Computed values

* gas-phase reaction Al(CH3CH(CH3)O)I2 → Al(CH3)I2 + CH3CHO: ωB97M-V//PBE0-D3(BJ) (remark: this method missed its lab check on main-group barriers; the saddle lies below the separated products) activation enthalpy at 298 K (one step) 146.6 kJ/mol
* gas-phase reaction PH2(hmds) → PH + SiMe3(NHSiMe3), hmds: bis(trimethylsilyl)amido: r2SCAN-D4//PBE0-D3(BJ) (remark: not checked against measurements; the products need a change of spin) activation enthalpy at 298 K (one step) 212.8 kJ/mol